DFT results

Within r²SCAN+rVV10, the reaction O-SiPh(OMe)2* + H2O → O-SiPh(OH)(OMe)* + MeOH (co-reactant's ligand exchange; following O-H* + SiPh(OMe)3 → O-SiPh(OMe)2* + MeOH; the grafted Si is bonded to one O of the surface) on amorphous SiO₂ with 4.1 OH/nm² (A = 1.45 nm² per surface cell) (remark: one patch of a glass that a learned potential made) is found to have a net Bader charge of the reacting Si atom at the saddle point of 3.25 e.